First-principles data

With HSE06, we obtain for Sn on In's site in BaLa2In2O7 [P42/mnm] (remark: further charges may be stable) a (1+/0) donor level above the valence band of 4.07 eV and a donor ionization energy (1+/0) of 0.01 eV.